Calculated properties

interstitial oxygen in amorphous InGaZnO₄ quenched at 3 K/ps, at a site where it rests at charge 0 as a peroxide ion, with O bonded to In at 2.19 Å, In at 2.22 Å, Zn at 2.26 Å, and O bonded to Ga at 2.10 Å, Zn at 2.11 Å by HSE06 (relaxed in HSE06) (remark: a learned potential made the glass; not checked against measurements, and a related check on crystals missed; one site in one model) -> (−/0) CTL below the CBM 0.80 eV, (2−/−) CTL below the CBM 1.37 eV, (2−/0) CTL above the VBM 1.69 eV, acceptor ionization energy (−/0) 1.98 eV, (2−/−) CTL above the VBM 1.40 eV
In-Ga-Zn oxide (amorphous, 3:1:1 metal atomic ratio), O atom (bonded to 4 Zn; 3.09 Å from the defect) at an O vacancy holding two H (charge +2; as one H on metal and a hydroxyl; the missing O was bonded to 1 In and 3 Zn; nearest metals In at 2.0 Å, Zn at 2.1 Å, Zn at 2.3 Å, Zn at 2.8 Å and Zn at 3.1 Å) by LAK on r²SCAN geometries (remark: such values missed their lab check; a learned potential made the glass; the sign means little, as η is near 1) -> ¹⁷O NMR quadrupolar coupling parameter C_Q 0.69 MHz
adsorbed SiI₃OCH₃ on Si-terminated NbSi₂(101̄2) by detailed balance with unit sticking on r²SCAN+rVV10//rev-vdW-DF2 (remark: the same calculation in rev-vdW-DF2 missed its lab check on binding energies) -> log10(k_des/s⁻¹) at 200 °C 10.1, log10(k_des/s⁻¹) at 300 °C 11.5, log10(k_des/s⁻¹) at 400 °C 12.4
pre-reaction adduct C₆H₅NH₂·Si(O)(OSiH₃)₂ that goes on to form Si(OH)(OSiH₃)₂(NHC₆H₅) in the gas phase, singlet; second reactant: a molecular model of a silanone, which is an Si=O; surface modeled: silica by ωB97M-V//ωB97X-D3(BJ) (remark: not checked against measurements) -> enthalpy change from the free reactants at 298 K -135.8 kJ mol⁻¹
Si–O bond-breaking reaction of water with Si(OH)F₂-OSiH₃ (a cluster mimicking SiO₂) promoted by aqueous ethane-1,2-diamine, associative pathway, 3 additional explicit waters, etchant concentration 1 mol/L by r²SCAN-D4/SMD//B3LYP-D4 (remark: this method missed its lab check; the change with temperature is unreliable) -> log₁₀(k_TST/s⁻¹) per bond (80 °C, [etchant] = 1 M) 6.8
wurtzite-phase AlN (0001) layer between two grounded Ni-terminated NiAl (001) contacts, 8 cation layers thick, CsCl-type NiAl strained to match the film, abrupt interfaces, single domain by LDA on r²SCAN+rVV10 geometries (remark: not checked against measurements; the electrode is strained by up to 6.0%) -> through-thickness electric field in the film (positive along P, negative against it) -3.4 MV/cm
pre-reaction complex for the gas-phase abstraction reaction ZnCl₂ + SiH₃ → ZnCl + SiH₃Cl, total electron spin 1/2 by PW6B95-D3(BJ)//ωB97X-D3(BJ) (remark: not checked against measurements) -> enthalpy change from the free reactants at 298 K -34.8 kJ mol⁻¹
Si dangling bond (backed by three N) near the interface of SiO2 on Si3N4, in the amorphous Si₃N₄, 2.0 Å away from interface 1 by HSE06 (remark: one site in one model; this method missed its lab check) -> 29Si isotropic hyperfine interaction at the main spin-bearing atom, charge state 0 -873.9 MHz
electron-impact cracking of GeCl₃(O₂CH) gas to GeCl₂(O₂CH)⁺ + Cl + 2e⁻ by ωB97M-V//ωB97X-D3(BJ) (remark: not checked against measurements) -> 0 K thermochemical threshold energy 11.35 eV
lutetium-doped ZrO₂, monoclinic P21/c polymorph, 12.5% cation-site substitution, 3.12% of O sites vacant as compensation, no applied stress, one SQS realization with cell contents Zr₂₈Lu₄O₆₂ by r²SCAN+rVV10 -> average Bader charge per Lu atom 2.21 e, average Bader charge per Zr atom 2.67 e, average Bader charge per O atom -1.35 e
first transition state in the aqueous cleavage of the Si-Si bond of SiH(OH)-Si on an edge of a ten-atom cage cut from silicon and capped with H, as on a (100) face (a cluster model of silicon) by F⁻, 3 further explicit waters, etchant at 1 mol/L, associative path; at this point: Si-F forms by ωB97M-V/SMD//B3LYP-D4 -> Si(central)–Si(leaving) Wiberg index 0.94, central Si atomic charge (IAO) 0.77 e, IAO-derived partial atomic charge on the Si being displaced 0.01 e, Si-F WBO (bond being formed) 0.12
intermediate in the aqueous oxidation of the Si-Si bond of SiH2F-SiH3 (a cluster model of silicon) by H2O2, 3 further explicit waters, etchant at 1 mol/L, multistep oxidation; at this point: adduct by ωB97M-V/SMD//B3LYP-D4 -> Si(central)–Si(leaving) Wiberg index 0.93, central Si atomic charge (IAO) 0.92 e, IAO-derived partial atomic charge on the Si being displaced 0.31 e, new-bond Si–O Wiberg index 0.40